Simulation summary

Mo (Im-3m), kink in the [-111]-oriented step on the (211) surface, unreconstructed, obtained from the kinked (15 5 8) and (15 7 10) surfaces (d$_{kink}$ = 8.1 Å, L$_{terrace}$ = 10.6, 11.6 Å), two-kink average; LDA on rescaled PBEsol geometries (remark: the same calculation in r2SCAN+rVV10 missed its lab check; not converged with the slab's thickness or the k-mesh); energy cost of forming a single kink: 283 meV; average distance between independent, thermally generated kinks as estimated at 25 °C: 8100 nm; average distance between independent, thermally generated kinks as estimated at 200 °C: 140 nm; average distance between independent, thermally generated kinks as estimated at 400 °C: 18 nm